Simulation summary

Q: What does DFT-PBE give for HgMnCrF6 (P42/mmc)?
A: The volume is 14.9 Å³ per atom.

Task: estimate the DFT-r2SCAN result for Sr4NI5 (C2/m).
Answer: volume 37.4 Å³ per atom